DFT results

amorphous InGaZnO4 of low density (5.24 g/cm³), Zn atom (bonded to 3 O at 1.86 to 1.91 Å), defect-free, quenched sample 8
functional: LAK on r²SCAN geometries
remark: such values missed their lab check; a learned potential made the glass
nuclear quadrupole coupling constant C_Q of ⁶⁷Zn: 55.0 MHz